First-principles data

| Compound | Symmetry | System | Theory | Remark | Energy of formation [eV] |
|---|---|---|---|---|---|
| rhombohedral Cd6S4SeTe | R3 | neutral point defect V_{S} (site 1 of 2), 24-atom cell, from the pure elements | PET-OMat-S+D3(BJ) (machine-learned potential) | - | 2.71 |
| tetragonal Ti-Ru-Ni-Al compound Ti4Ru2NiAl9 | P4mm | neutral point defect V_{Ru} (site 1 of 2), 32-atom cell, from the pure elements | HSE06 hybrid DFT | doubtful: it includes the strain energy of another functional's geometry | 1.86 |
| rhombohedral cesium calcium iodide CsCaI3 | R-3c | neutral point defect I_{i}, 30-atom cell, from the pure elements | r2SCAN meta-GGA | doubtful: the cell, or its vacuum, may be too small for this result | 0.95 |
| orthorhombic Pd-Ni-Au-In compound PdNiAuIn | Pmmm | neutral point defect V_{Au}, 32-atom cell, from the pure elements | SevenNet-l3i5 (machine-learned potential) | - | 1.12 |